Calculated properties

formula	system	method	remark	result
rhombohedral BaTiO3	substitutional Sb impurity at the Ti site, using elemental reference phases for the atomic chemical potentials	r²SCAN with HSE06 band edges	not checked against measurements	defect formation energy E^f for a mid-gap Fermi level 4.97 eV; most stable charge state with the Fermi level at midgap 1 e
bromellite (BeO)	Cu hopping between interstitial positions, path: the lowest for long-range travel within one plane, charge 0	DFT-HSE06	a rival form or path lies close; the supercell may bias an open shell's anisotropy; not checked against measurements	lowest principal value of the elastic dipole difference, saddle point minus orientation-averaged ground state (positive = expansive) -1.3 eV; ΔP2 (ΔP1 ≤ ΔP2 ≤ ΔP3), principal values of the saddle-point elastic dipole minus the orientation-averaged ground-state dipole, positive = expansive -1.1 eV; maximum eigenvalue of the elastic dipole difference P_saddle − ⟨Pgs⟩, with ⟨ ⟩ the average over orientations (positive = expansive) 7.0 eV
an As vacancy near the interface of Al2O3 on As-terminated GaAs(001)	9.4 Å into the GaAs from interface 1, the upper As-terminated (001) face of GaAs against Al2O3, at a site bonded to 4 Ga	DFT-HSE06	one site in one model; this method missed its lab check; includes rebonding	ΔQ (+1/-1) 15.0 amu^½ Å
aqueous conversion of [Ba(C2O4)(H2O)8] (tricapped trigonal prismatic, singlet, ligand bound by 1 carboxyl O) to [Ba(C2O4)(H2O)7] (dodecahedral, singlet, ligand bound by 1 carboxyl O)	balanced by liquid water; ligand, in any protonation state: oxalate	PBE0-D3(BJ)/SMD//B3LYP-D4 with no outer waters	not checked against measurements	Gibbs energy change under standard-state conditions at 25 °C -12.6 kJ/mol
F-terminated monoclinic HfO2(001) (7.6 bridging F/nm²)	N atom (bonded to 2 H and N, and to Hf of the surface; donating an H bond to F; one of 2 alike) of intact adsorbed N2H4, adsorbate coverage of 0.95 per nm²	PBEsol ΔSCF on r²SCAN+rVV10 geometries	its lab check passed, but had no case like this; one of several forms of this termination; the surface is metastable, as it has a lower form	binding energy Eb of the nitrogen 1s level with respect to the vacuum level of the surface without adsorbates (calibrated to one measured line) 407.07 eV
amorphous indium gallium zinc oxide (In:Ga:Zn = 2:3:1 in atomic ratio) with interstitial oxygen	per-site values, averaged	r²SCAN + transition-state theory	a learned potential made the glass; not checked against measurements; it may sooner change its charge at most sites; a lower hop is often missed	log10 ν for the lowest-barrier O–O bond handover to another pair of O, ν in s⁻¹, q = 0, at 100 °C -1.7; log10 ν for the lowest-barrier O–O bond handover to another pair of O, ν in s⁻¹, q = 0, at 250 °C 2.5; log10 ν for the lowest-barrier O–O bond handover to another pair of O, ν in s⁻¹, q = 0, at 400 °C 4.8
Re substituting for Ta in amorphous Cu50Ta50	mean across local environments, one per site	PBEsol on r²SCAN geometries	not checked against measurements; a learned potential made the glass; only 1 site gave a value; sites were chosen for an easy hop of the host's atom	binding energy to a neighboring Ta vacancy (positive = attractive) -0.57 eV; Em into a neighbouring V_Ta 1.50 eV
amorphous Ga2O3	Ga atom (bonded to 5 O; to 4 O without the defect; 2.48 Å from the defect) at interstitial H (charge +1; as a hydroxyl; nearest metals Ga at 2.4 Å, Ga at 2.5 Å, Ga at 2.8 Å, Ga at 3.0 Å and Ga at 3.1 Å)	DFT-r2SCAN	not checked against measurements; a learned potential made the glass; includes a lasting rearrangement of the glass; without the cell's charged background, about 0.2 eV higher per unit of positive charge; with the core hole its sign may differ	Ga 1s BE shift (initial state only) vs. mean Ga BE of the defect-free film 0.29 eV; defect-induced initial-state shift in the Ga 1s binding energy of the same atom 0.15 eV